Computed values

wurtzite GaN (P63mc), interstitial Ti, charge +2, spin 1, about C3v symmetry, nucleus: Ga with 4 N at 1.82 to 2.12 Å and 1 Ti at 2.34 Å, 2.34 Å from the atom with the most spin, mean of 3 alike | HSE06 (remark: the isotropic part lacks core polarization) | gallium-69 hyperfine parameter along the principal axis of weakest coupling: 20.9 MHz | ⁶⁹Ga A-tensor eigenvalue of intermediate magnitude: 23.0 MHz | largest-magnitude principal value of the ⁶⁹Ga hyperfine tensor: 45.5 MHz
β-Ga2O3 (C2/m), N on O's site, charge 0, spin 1/2, on the O site with 3 Ga at a mean 1.87 Å, about Cs symmetry, nucleus: Ga with 5 O at 1.95 to 2.11 Å and 1 N at 1.96 Å, 1.96 Å from the atom with the most spin | HSE06 (remark: the isotropic part lacks core polarization) | gallium-69 hyperfine parameter along the principal axis of weakest coupling: -107 MHz | ⁶⁹Ga A-tensor eigenvalue of intermediate magnitude: -112 MHz | largest-magnitude principal value of the ⁶⁹Ga hyperfine tensor: -114 MHz
InGaZnO4 (P2/m), N on O's site next to Zn on Ga's site, Ga and Zn ordered in rows, charge +3, spin 1/2, on the O site with 1 Ga and 3 In at a mean 2.15 Å, about C1 symmetry, nucleus: Ga with 5 O at 1.85 to 2.23 Å, 3.52 Å from the atom with the most spin | HSE06 (remark: the isotropic part lacks core polarization) | gallium-69 hyperfine parameter along the principal axis of weakest coupling: 0.09 MHz | ⁶⁹Ga A-tensor eigenvalue of intermediate magnitude: 0.22 MHz | largest-magnitude principal value of the ⁶⁹Ga hyperfine tensor: 1.42 MHz
zinc-blende GaAs (F-43m), interstitial N, charge 0, spin 1/2, about C2v symmetry, nucleus: Ga with 4 As at 2.41 to 2.44 Å, 2.41 Å from the atom with the most spin, mean of 2 alike | HSE06 (remark: the isotropic part lacks core polarization) | gallium-69 hyperfine parameter along the principal axis of weakest coupling: -43.8 MHz | ⁶⁹Ga A-tensor eigenvalue of intermediate magnitude: -44.6 MHz | largest-magnitude principal value of the ⁶⁹Ga hyperfine tensor: -52.0 MHz